Calculated properties

According to r²SCAN, CrFe3 [Pm-3m, No. 221] has an E_f of 0.16 eV/atom.

According to r²SCAN, Ta2Fe7 [Fmmm, No. 69] has a rigidity modulus of 65 GPa and a Young's modulus of 173 GPa.

At the r²SCAN level, W3Ge4 [I4/mmm, No. 139] shows an E_f of 0.12 eV/atom.

According to r²SCAN, NiGeSb [P21/c, No. 14] has a bulk modulus K of 107 GPa.

According to the study of adsorption in HSE06+D4 (starting from r2SCAN's structures), the (110) face of YPd2Zn9 [I41/amd, No. 141] has an OH adsorption energy (HSE06+D4) of -1.38 eV, an E_ads(Cl) from HSE06+D4 of -2.13 eV and a difference in adsorption energies (Cl minus OH) at the HSE06-D4 level of -0.75 eV.

At the r2SCAN+U level, Ba4Mn3O10 [Cmce] shows an elongation of the Wulff shape of 1.03, a flatness of the Wulff construction of 1.21, a relative area of the most exposed facet family in the Wulff construction of 42 %, a Wulff-averaged surface energy of 0.86 J m⁻², a 5 nm particle formation energy of -2.505 eV/atom and an ECS sphericity of 0.89.

At the r²SCAN level, the (0001) surface of Hf2AsP [P63/mmc] shows a r2SCAN-calculated energy of nondissociative adsorption of NH3 of -1.38 eV.

At the HSE level, arsenopyrite (FeAsS) shows a calculated minimum direct energy gap of 1.66 eV and a calculated Eg^SOC of 1.30 eV. Experimentally, it has a band gap of 0.78 eV.

According to r2SCAN+rVV10, the (110) face of ordered ZnTe0.75Se0.25 [I-42m, No. 121] has a surface energy σ of 0.46 J m⁻².

According to r²SCAN, a neutral N vacancy in HfZr5N3 [Cmmm] has a vacancy-induced change in total magnetic moment of 0.00 μB.

At the r2SCAN+rVV10 level, TaNi5 [Cmmm, No. 65] shows an E_f of -0.20 eV/atom.

At the r²SCAN level, a dilute Rh solute in MnCo4Ge6 [I-42m] shows a Rh solution enthalpy of -0.91 eV, a solution energy of Rh at the solubility limit of 0.21 eV and a change in supercell volume due to one Rh atom of 7.1 Å3.